Mg₂Ca₂Ba (P4/mbm, No. 127) by DFT (r2SCAN) → imaginary part of the dielectric constant due to interband transitions at 0.5 eV 88, imaginary part of the dielectric constant due to interband transitions at 0.75 eV 44, imaginary part of the dielectric constant due to interband transitions at 1 eV 26, imaginary part of the dielectric constant due to interband transitions at 1.25 eV 19, imaginary part of the dielectric constant due to interband transitions at 1.5 eV 12, imaginary part of the dielectric constant due to interband transitions at 2 eV 8.7
SrPd3S4 (Pm-3n) by DFT (r2SCAN) → imaginary part of the dielectric constant due to interband transitions at 3 eV 9.2, imaginary part of the dielectric constant due to interband transitions at 5 eV 4.7